hydroxylated wurtzite ZnO(0001), with 5.6 bridging OH per nm², O atom (in ClMoO2; bonded to Mo, and to Zn of the surface) of the adsorbed product of the step O-H* + MoO2Cl2 → O-MoO2Cl* + HCl, coverage 0.92 per nm² by r2SCAN ΔSCF on r2SCAN+rVV10 geometries (remark: its lab check passed, but had no case like this; the slab has an unscreened polarization field; the product may have lower forms; less sure, as electrons probably drifted into a level that the hole pulls down) -> final-state (screening) part of the O 1s shift (relative to the substrate's own line) -0.06 eV